rev-vdW-DF2 gives the band of the O-H stretch of hydrogen-bonded OH bonded to Si (the higher in wavenumber of 2 such; one mode per cell) at the reacting site before the step O-H* + O-Hf(OH)3* → (O)2Hf(OH)2* + H2O (earlier: HfCl4 binds at O-H and loses Cl as HCl, then H2O replaces the grafted group's Cl with OH, releasing HCl (three times)) on SiO₂ (amorphous, surface OH: 4.1 nm⁻²) (simulation cell of 1.5 nm²) (remark: such values missed their lab check in r2SCAN+rVV10; one small patch, and a learned potential made the glass) a harmonic frequency ω of 3384 cm-1. PBEsol predicts that the band of the O-H stretch of hydrogen-bonded OH bonded to Si (one mode per cell) at the reacting site after the step O-H* + HfCl4 → O-HfCl3* + HCl on (0001) surface of β-Si₃N₄ bearing 6.0 OH and 6.0 NH per square nanometer (simulation cell of 1.5 nm²) (remark: such values missed their lab check in r2SCAN+rVV10; the product may have lower forms) has a harmonic frequency ω of 3331 cm-1. PBEsol at r²SCAN's lattice gives the N-P pair (Nᵢ–P(N)) in GaN (charge +1, C1 symmetry, local vibrational mode: the highest of 6 found about its light atoms) a harmonic frequency ω of 766 cm-1. r²SCAN+rVV10 predicts that the band of the C-C stretch of CH bonded to two C and Ru (mixed with the bend of CH bonded to two C and Ru; the highest in wavenumber of 4 such; one mode per cell) at the reacting site after the step C5H5* → C5H4* + H* (earlier: Cp is adsorbed alone) on clean Ru(0001) (simulation cell of 1.0 nm²) (remark: such values missed their lab check in r2SCAN+rVV10; the product may have lower forms) has a harmonic frequency ω of 1393 cm-1 and a harmonic frequency with H replaced by D of 1323 cm-1. r²SCAN+rVV10 gives the band of the Hf-O stretch of OH bonded to two Hf (the lower in wavenumber of 2 such; one mode per cell) at the reacting site after the step O-HfCl3* + H2O → O-HfCl2(OH)* + HCl (earlier: HfCl4 binds at O-H and loses Cl as HCl) on hydroxylated monoclinic HfO2(-111), with 2.3 terminal OH and 2.3 bridging OH per nm² (1.3 nm² cell) (remark: such values missed their lab check in r2SCAN+rVV10; the product may have lower forms; less sure, as it couples to atoms that were held) a harmonic frequency ω of 438 cm-1 and a harmonic frequency with H replaced by D of 423 cm-1. r²SCAN gives As on Ge's site next to interstitial H in diamond-cubic Ge (Fd-3m) (at the measured lattice, charge 0, C3v symmetry, local vibrational mode: the 2nd highest of 2, a bend or wag of H across its bond to Ge, 2-fold degenerate) (remark: the cell may be too small) a harmonic frequency ω of 762 cm-1, a vibrational wavenumber in the harmonic approximation using a cell with 64 sites and a single k point of 733 cm-1 and a harmonic wavenumber with deuterium substituted for the hydrogen atom of the defect of 540 cm-1. PBEsol gives the band of the O-H stretch of weakly hydrogen-bonded OH bonded to Ti (2 modes per cell) on hydroxylated anatase TiO2(001), with 4.7 terminal OH per nm² (1.3 nm² cell) (remark: such values missed their lab check in r2SCAN+rVV10; the real surface's full reconstruction is left out) an intensity-weighted band centre (harmonic) of 3273 cm-1. rev-vdW-DF2 predicts that the band of the antisymmetric stretch of H bonded to Mo and Si (mixed with the symmetric stretch of H bonded to Mo and Si; 2 modes per cell) at the reacting site before the step SiH3* → SiH2* + H* (earlier: SiH4 dissociates at its bond to H) on clean Mo(110) (simulation cell of 1.1 nm²) (remark: such values missed their lab check in r2SCAN+rVV10) has an intensity-weighted band centre (harmonic) of 1020 cm-1. HSE06 at r²SCAN's lattice gives the Zr-C pair (Zr(Al)–C(O)) in sapphire (Al₂O₃) (charge +1, C1 symmetry, local vibrational mode: the only one) (remark: its lab check passed, but had no case like this; may lie within the host's longitudinal optical band) a vibrational wavenumber in the harmonic approximation using a cell with 80 sites and a single k point of 935 cm-1. rev-vdW-DF2 gives the band of the rock of CH3 bonded to C (mixed with the rock of CH2 bonded to two C; twist of CH2 bonded to two C; one mode per cell) at the reacting site after the step Si-H* + Ru(EtCp)(dmpd) → Si-Ru(EtCp)* + Hdmpd (dmpd = 2,4-dimethylpentadienyl) on Si(100)-(2×1):H with one H bonded to each Si of every dimer (simulation cell of 1.2 nm²) (remark: the product may have lower forms) a harmonic frequency ω of 1057 cm-1. PBEsol gives the band of the antisymmetric Mo-O stretch of O bonded to Mo (one mode per cell) at the reacting site after the step O-H* + MoO2Cl2 → O-MoO2Cl* + HCl on InGaZnO₄ (amorphous, surface OH: 6.9 nm⁻²) (simulation cell of 1.2 nm²) (remark: such values missed their lab check in r2SCAN+rVV10; one small patch, and a learned potential made the glass; the product may have lower forms) a harmonic frequency ω of 916 cm-1. r²SCAN+rVV10 gives a gain peak (mostly the symmetric B-H stretch of BH2 bonded to Si) in the infrared difference spectrum (after less before, reacting groups only, field normal to the surface, 20 cm-1 line width) of the step BH3(g) → BH2* + H* (at the two atoms of one dimer (bare Si and bare Si)) on clean Si₀.₅Ge₀.₅(001)(2×1) (simulation cell of 2.5 nm²) (remark: the product may have lower forms) a harmonic frequency ω of 2557 cm-1.